DFT results

* CHCHCC* fragmentation step giving C₂H₂* + C2* on an Mo(321) slab: r2SCAN+rVV10//rev-vdW-DF2 (remark: the same calculation in rev-vdW-DF2 missed its lab check) barrier height from the adsorbed reactant to the transition state 0.75 eV
* CH₂CCHC* fragmentation step giving CH₂C* + CHC* on an Ir(111) slab: rev-vdW-DF2 (remark: this method missed its lab check) barrier height from the adsorbed reactant to the transition state 1.46 eV
* CH₃C(O)CHC(CH₂)O(ads) → CH₃C(O)CHCCH₂(ads) + O(ads) on IrAl(110) with mixed Al/Ir termination: rev-vdW-DF2 (remark: this method missed its lab check) barrier height from the adsorbed reactant to the transition state 1.01 eV
* CH₃NHCCH(ads) → CH₃NCCH(ads) + H(ads) on CoAl(110) with mixed Al/Co termination: RPBE//rev-vdW-DF2 barrier height from the adsorbed reactant to the transition state 0.89 eV, transition-state level on the energy profile, with the gas-phase reactant as zero -1.43 eV
* CCCCC_ad → CCCC_ad + C_ad step on the Si-terminated PtSi(011) slab (bulk cell with b < a < c): r2SCAN+rVV10//rev-vdW-DF2 (remark: the same calculation in rev-vdW-DF2 missed its lab check; a much lower path may exist) barrier height from the adsorbed reactant to the transition state 2.34 eV
* the reaction CH2NC* → CH2* + CN* on Si-terminated IrSi(011) (axes b < a < c): optB88-vdW//rev-vdW-DF2 (remark: the same calculation in rev-vdW-DF2 missed its lab check) barrier height from the adsorbed reactant to the transition state 1.49 eV
* reaction Al(CH3)(Cp)* → Al(CH3)* + (Cp)* on Al/Ni-terminated NiAl(110): RPBE//rev-vdW-DF2 (remark: the saddle is mainly another motion than the bond's breaking) barrier height from the adsorbed reactant to the transition state 0.44 eV
* COH(a) → CO(a) + H(a) on the Al-terminated (100) face of RuAl: optB88-vdW//rev-vdW-DF2 (remark: the same calculation in rev-vdW-DF2 missed its lab check) barrier height from the adsorbed reactant to the transition state 0.92 eV
* HCHO* dissociation to HCO* and H* on NiSi(010) with mixed Ni/Si termination (indexed with b < a < c): optB88-vdW//rev-vdW-DF2 (remark: the same calculation in rev-vdW-DF2 missed its lab check) barrier height from the adsorbed reactant to the transition state 0.95 eV, transition-state level on the energy profile, with the gas-phase reactant as zero -1.43 eV
* CH₃CH₂CH₂(a) → CH₃CH₂CH(a) + H(a) on the Si-terminated (101̄2) face of TaSi₂: r2SCAN+rVV10//rev-vdW-DF2 (remark: the same calculation in rev-vdW-DF2 missed its lab check) barrier height from the adsorbed reactant to the transition state 0.87 eV
* formation of Ta(NH₂)* and HN(CH₃)₂* from Ta(HN(CH₃)₂)(NH₂)* on the N-terminated (101̄1) facet of ε-phase TaN: rev-vdW-DF2 (remark: this method missed its lab check; the barrier may be too low, as DFT didn't follow the whole path) barrier height from the adsorbed reactant to the transition state 1.11 eV
* the reaction SiHOC(CF3)(CHC(CF3)(O))* → hfac* + SiH* on Rh(211), hfac: hexafluoroacetylacetonate: RPBE//rev-vdW-DF2 (remark: a lower path, on which other bonds change too, may exist; the saddle is mainly another motion than the bond's breaking) barrier height from the adsorbed reactant to the transition state 1.52 eV
* the reaction CH3C(O)O* → CH3CO* + O* on Cu(111): rev-vdW-DF2 (remark: this method missed its lab check) barrier height from the adsorbed reactant to the transition state 1.81 eV
* Si₃H₈* dissociation into SiH₃SiH₂SiH₂* and H* on Si-terminated C54 TiSi₂(111) with 8.8 Si adatoms per nm², 1.36 nm² cell: RPBE//rev-vdW-DF2 (remark: the reactant is unbound in this method, so this means little) barrier height from the adsorbed reactant to the transition state 0.94 eV
* RhCl(PF₃)(ads) → Rh(PF₃)(ads) + Cl(ads) on RhAl(110) with mixed Al/Rh termination: optB88-vdW//rev-vdW-DF2 (remark: the same calculation in rev-vdW-DF2 missed its lab check; the saddle has no imaginary mode on a rigid slab) barrier height from the adsorbed reactant to the transition state 0.32 eV
* Ru(CH₂CHCHCH₂)(CO)₃* fragmentation step giving Ru(CH₂CHCHCH₂)(CO)₂* + CO* on an Ru(0001) slab: r2SCAN+rVV10//rev-vdW-DF2 (remark: the same calculation in rev-vdW-DF2 missed its lab check) barrier height from the adsorbed reactant to the transition state 0.76 eV, transition-state level on the energy profile, with the gas-phase reactant as zero -4.12 eV
* CHNH₂(ads) → CHNH(ads) + H(ads) on Al₃Sc(111) with mixed Al/Sc termination: r2SCAN+rVV10//rev-vdW-DF2 (remark: the same calculation in rev-vdW-DF2 missed its lab check) barrier height from the adsorbed reactant to the transition state 1.27 eV
* CH₃CH(a) → CH₃C(a) + H(a) on the Al-terminated (110) face of Al₃Ta: rev-vdW-DF2 (remark: this method missed its lab check) barrier height from the adsorbed reactant to the transition state 0.86 eV
* the reaction CH3C(CH2)(CH3)N* → CH3C(CH2)CH3* + N* on Mo/N-terminated β-Mo2N(001): r2SCAN+rVV10//rev-vdW-DF2 (remark: the same calculation in rev-vdW-DF2 missed its lab check) barrier height from the adsorbed reactant to the transition state 0.89 eV
* elementary step AlH₂(N(CH₃)₃)* → AlH(N(CH₃)₃)* + H* over the Al-terminated Al₃Ti(110) slab: rev-vdW-DF2 (remark: this method missed its lab check) barrier height from the adsorbed reactant to the transition state 0.42 eV
* the reaction TiNCl3* → TiNCl2* + Cl* on N/Ti-terminated TiN(100): rev-vdW-DF2 (remark: this method missed its lab check) barrier height from the adsorbed reactant to the transition state 0.66 eV
* dissociation of surface-bound cyclo[C(CH₂CH₃)(SiH₂)CHCHCHCH] into cyclo[C(CH₂CH₃)(SiH)CHCHCHCH]* and H* on CoSi₂(111) terminated by Si: rev-vdW-DF2 (remark: this method missed its lab check) barrier height from the adsorbed reactant to the transition state 0.16 eV
* reaction Si2H6* → 2 SiH3* on Si-terminated hexagonal MoSi2(10-11): rev-vdW-DF2 (remark: this method missed its lab check; the saddle is mainly another motion than the bond's breaking) barrier height from the adsorbed reactant to the transition state 0.82 eV, transition-state level on the energy profile, with the gas-phase reactant as zero 0.43 eV
* reaction Ti(CH3NCH2)(N(CH3)2)Cl2* → Ti(N(CH3)2)Cl2* + CH3NCH2* on Al-terminated γ-TiAl(110): optB88-vdW//rev-vdW-DF2 (remark: the same calculation in rev-vdW-DF2 missed its lab check) barrier height from the adsorbed reactant to the transition state 0.63 eV
* reaction W(N(CH3)2)2* → W(N(CH3)2)* + N(CH3)2* on Si-terminated tetragonal WSi2(112): RPBE//rev-vdW-DF2 barrier height from the adsorbed reactant to the transition state 0.15 eV
* BHF(ads) → BF(ads) + H(ads) on the Pt(111) surface: RPBE//rev-vdW-DF2 (remark: the saddle is mainly another motion than the bond's breaking) barrier height from the adsorbed reactant to the transition state 0.09 eV
* SiClF₃(a) → SiF₃(a) + Cl(a) on the Si-terminated (101̄2) face of NbSi₂: rev-vdW-DF2 (remark: this method missed its lab check) barrier height from the adsorbed reactant to the transition state 0.46 eV, transition-state level on the energy profile, with the gas-phase reactant as zero 0.18 eV